Computed values

Crystal & Symmetry & Method & Germanium 4p occupation number per atom & E$_F$-referenced center of mass of the occupied Ge 4p partial DOS [eV] \\
\hline
orthorhombic Sc$_3$Ni$_4$Ge$_4$ & Immm & r2SCAN & 3.3 & -3.35 \\